Computed values

At the DFT-PBEsol level, wurtzite SiGe (+3.6% equibiaxial strain in (0001)) shows a lowest ω_opt(Γ) (< 0 if imaginary) of 66.87 1/cm.